Computed values

ScAlO$_3$ (scandium orthoaluminate) in No. 167, external pressure of 20 GPa; PBEsol0; calculated smallest direct gap: 6.683 eV